DFT results

We ran HSE06@PBE on the monoclinic AlGaY₂N₄ (010) surface (space group No. 8) (7.0 Å thick film) and found that its calculated bandgap is 2.6 eV.